Computed values

When trigonal Pd1 Re1 Te4 (P3̄m1) (P = 6 GPa) is calculated with r2SCAN, the DOS within ~0.2 eV of EF is 0.832 states/eV per atom.
When monoclinic Ag5 Cu1 Sn2 (Pm) (uniaxial strain ε = -0.5% along [100]) is calculated with r2SCAN, the DOS within ~0.2 eV of EF is 0.242 states/eV per atom.
We ran LDA on trigonal Al1 Au1 Bi2 Se5 (P3m1) (at the lattice parameters of Y₂AuAlSe₅) (remark: doubtful) and found that its DOS within ~0.2 eV of EF is 0.164 states/eV per atom.
We ran PBE on rhombohedral ordered GaAs₀.₅Sb₀.₅ (R3m) (at the lattice parameters of In₂AsSb) (remark: doubtful) and found that its DOS within ~0.2 eV of EF is 0.094 states/eV per atom.